First-principles data

RPBE//rev-vdW-DF2 gives the reaction Ti(N(CH3)2)2Cl* → Ti(N(CH3)2)Cl* + N(CH3)2* on Si-terminated C49-TiSi2(021) (axes a < c < b) (remark: this method puts whole depositions too far uphill) a reaction energy E_rxn, non-interacting separate adsorbates of -0.43 eV.

r²SCAN+rVV10 gives the reaction MoO2Cl2 → MoOCl2* + O* at a full inhibitor layer of methanesulfonic acid (bound by MeSO3H → CH3SO3* + ½ H2; 5.9 per nm²) on Mo (110), bare (A = 1.54 nm² per cell) (remark: not checked against measurements; includes a rearrangement of the surface; the inhibitors move aside, over an unknown barrier) a ΔE_rxn (separated reactants → adsorbed products) of -1.07 eV.